Simulation summary

Crystal	System	Functional	Remark	Result
tetragonal P42/nmc phase of HfO₂ with La (12.5% of cation sites) and Ce (6.25% of cation sites), charge-balanced by vacancies on 3.12% of the O sublattice	σ = 0, single SQS configuration, Hf₂₆La₄Ce₂O₆₂	DFT-r2SCAN	the same calculation in r2SCAN+rVV10 missed its lab check; the tetragonal cell is distorted, and is tetragonal only on average; the cell is held, and may deform if free	mean static permittivity (at fixed strain) 26.6; lowest principal static permittivity (at fixed strain) 23.8; middle principal static permittivity (at fixed strain) 26.9; highest principal static permittivity (at fixed strain) 29.2
tetragonal (P42/nmc) HfO₂:Ba with Ba at a cation-site fraction of 3.12% and compensating V_O at an O-site fraction of 1.56%	in-plane cell vectors of the polar phase's (001) plane scaled by +1% biaxial strain, own orientation of lowest energy, one special quasi-random Hf₃₁BaO₆₃ cell	DFT (LDA)	the same calculation in r2SCAN+rVV10 missed its lab check; the tetragonal cell is distorted, and is tetragonal only on average	mean static permittivity (at fixed strain) 32.2; static permittivity normal to the film (at fixed strain, with its fourfold axis in the film's plane) 34.4; lowest principal static permittivity (at fixed strain) 24.8; middle principal static permittivity (at fixed strain) 32.2; highest principal static permittivity (at fixed strain) 39.6
Hf₀.₅Zr₀.₅O₂:Sc (Pca2₁, 6.25% cation-site substitution, 1.56% of O sites vacant for charge balance)	(111)-oriented film at +2% biaxial strain, single Hf₁₅Zr₁₅Sc₂O₆₃ special quasirandom structure	DFT-r2SCAN	not checked against measurements	mean static permittivity (at fixed strain) 26.8; static permittivity normal to the film (at fixed strain) 24.9; mean optical permittivity 4.81; static permittivity along the long axis a (at fixed strain) 21.5; static permittivity along b (at fixed strain) 28.3; static permittivity along the polar axis c (at fixed strain) 30.7
Hf₀.₅Zr₀.₅O₂ (Pca2₁) doped with Sn at 6.25% of the cation sublattice	(001)-oriented film at -2% biaxial strain, single Hf₁₅Zr₁₅Sn₂O₆₄ special quasirandom structure	DFT (LDA)	not checked against measurements	mean static permittivity (at fixed strain) 21.1; static permittivity normal to the film (at fixed strain) 22.4; mean optical permittivity 5.33; static permittivity along the long axis a (at fixed strain) 18.6; static permittivity along b (at fixed strain) 22.4; static permittivity along the polar axis c (at fixed strain) 22.4